Simulation summary

Q: What does r2SCAN meta-GGA give for neodymium gallium borate (NdGa3(BO3)4) in R32?
A: The shear modulus is 65 GPa and the Young's modulus is 175 GPa.

Q: What does r2SCAN+rVV10 give for the (4 0 -1) surface plane of SbAsTe3 in C2/m?
A: The surface energy is 0.30 J/m².

Q: What does r2SCAN meta-GGA give for the (3 3 -1) surface plane of CdZn2O3 in Cc?
A: The surface energy is 1.06 J/m².

Q: What does HSE06 hybrid DFT give for Ba3SnN in P63/mmc?
A: The formation energy is -0.59 eV per atom.

Q: What does HSE06, on the structure from r2SCAN+U give for Ni2InSbO6 in R3?
A: The electronic permittivity in HSE06 is 4.26.

Task: estimate the r2SCAN+rVV10 result for the (1 1 1) surface plane of Cs2HgTe in Fm-3m.
Answer: surface energy 0.25 J/m²

Q: What does HSE06 hybrid DFT give for strontium trisulfide (SrS3) in Aea2?
A: The calculated least direct gap is 2.02 eV.

Q: What does HSE06 hybrid DFT give for lithium strontium orthosilicate (Li2SrSiO4) in P3121?
A: The calculated least direct gap is 6.68 eV.

Task: estimate the HSE06 hybrid DFT result for ordered Hf0.875Ti0.125O2 in P-1.
Answer: formation energy -3.56 eV per atom

Q: What does r2SCAN meta-GGA give for LaOsO3 in Pnma?
A: The volume is 12.6 Å³ per atom.

Q: What does r2SCAN+rVV10 give for Cs12S3I5 in P-62m?
A: The volume is 54.9 Å³ per atom.

Q: What does an optimally tuned hybrid (PBE-based) give for AgCuZnGeTe4 in I-4?
A: The tuned share of exact exchange at short range is 30.1 % and the spread of the Wannier function that it's tuned on is 3.20 Å².

Q: What does r2SCAN meta-GGA give for CaGd2Te4 in C2/m?
A: The volume is 36.0 Å³ per atom.

Q: What does r2SCAN meta-GGA give for Zr4GaP in P4/mcc?
A: The shear modulus is 83 GPa and the Young's modulus is 204 GPa.

Q: What does r2SCAN meta-GGA give for ordered Cu3Sn0.5Ge0.5 in Pmm2?
A: The ratio of the second-greatest to the greatest of the three principal plasma energies is 0.86, the share of sunlight that a flat surface absorbs is 31 %, the transmittance of daylight through a film 10 nm thick is 22 %, the plasmonic quality −ε1/ε2 at 633 nm is 0.00, the reflectance at 633 nm is 51 % and the contrast of the reflectance between polarisations at 633 nm is 9 points.

Task: estimate the r2SCAN meta-GGA result for mercuric molybdate (HgMoO4) in C2/c.
Answer: bulk modulus 72 GPa

Q: What does isotropic Eliashberg theory in r2SCAN give for HoRuSi2 in P21/m?
A: The superconducting temperature by isotropic Eliashberg theory is 0.7 K.

Task: estimate the r2SCAN's bands fitted to HSE06's (with spin-orbit coupling) result for indium oxide hydroxide (InO(OH)) in Pmn21.
Answer: band gap of the bands used, in HSE06 with spin-orbit coupling 3.53 eV

Task: estimate the AMSET without the carriers' screening of phonons (r2SCAN's bands fitted to HSE06's, with spin-orbit coupling) result for NaZn2GaTe4 in I-42m.
Answer: share of polar phonons in the pure crystal's scattering of holes at 600 K 95 %, ratio of the best axis's peak power factor with holes at 600 K by AMSET to the worst axis's at that doping 1.0, peak power factor with holes at 600 K by AMSET along the best axis 10.5 μW/(cm K²), conductivity with 10¹⁹ holes per cm³ at 600 K by AMSET 23 S/cm and mobility with 10¹⁹ holes per cm³ at 600 K by AMSET 14 cm²/(V s)

Task: estimate the r2SCAN+rVV10 result for Y2Ni2Sn in Immm.
Answer: density 7.01 g/cm³, energy above competing phases 21 meV/atom, cohesive energy 4.99 eV/atom and states at Fermi level 0.67 per eV per atom

Task: estimate the r2SCAN meta-GGA result for ordered Mg0.75Zn0.25O in Pm-3m.
Answer: volume 9.4 Å³ per atom

Q: What does HSE06 hybrid DFT give for Mg4HgS5 in R3m?
A: The calculated least direct gap is 2.28 eV, the density is 3.26 g/cm³ and the energy above competing phases is 23 meV/atom.

Task: estimate the Boltzmann equation in the hybrid HSE06 result for hexaindium heptasulfide (In6S7) in P21/m (temperature: 300).
Answer: mean width of the phonons, as a share of their frequency, at 300 K by the Boltzmann equation in HSE06 16.14 %

Task: estimate the r2SCAN meta-GGA result for La5NiPb3 in P63/mcm (remark: the magnetic order is undecided).
Answer: largest atomic moment 0.06 μB, magnetisation 0.03 T, size of the spin polarisation at Fermi level 42 % and lead of parallel spins over the best other order 3 meV per magnetic atom